MACE-MPA-0 (machine-learned potential) predicts that cubic V₃SnGe₄ (P4̄3m, cubic) has a frequency of the lowest Γ-point optical mode (negative values denote imaginary frequencies) of -63.42 cm^-1. EAM (force field) predicts that dhcp Al (initialized in the P63/mmc phase) has a modulus of rigidity (Hill average) of 26.01 GPa, an E_VRH of 69.66 GPa, a C11 of 130.0 GPa, a C12 of 61.44 GPa, a C13 of 48.66 GPa and a C33 of 88.26 GPa. Measurements on Al (Fm-3m) find a shear modulus of 25 GPa and a Young's modulus of 70.3 GPa (isotropic). HSE06@PBE predicts that B1 KCl has a theoretical Eg of 6.33 eV. Measurements on it find a band gap of 8.5 eV (rock-salt, approximate). PET-MAD-S 1.6+D3(BJ) (machine-learned potential) predicts that Hf5S2Se8 (P-3m1) (P-3m1 order with 20% unlike pairs) has a cell volume per atom of 24.5 Å³ per atom.